When AgGaTeS (Cc) is calculated with the study of doping limits (r²SCAN+rVV10, against HSE06's band edges), the n-type Fermi-level limit below E$_{C}$ is 0.63 eV, the p-type doping limit above the VBM is -0.06 eV and the max(n-type doping limit below CBM, p-type doping limit above VBM) is 0.63 eV.

When ordered InAs$_{0.25}$P$_{0.75}$ (Amm2) is calculated with the study of doping limits (r²SCAN+rVV10, against HSE06's band edges), the n-type Fermi-level limit below E$_{C}$ is -0.88 eV and the p-type doping limit above the VBM is -0.55 eV.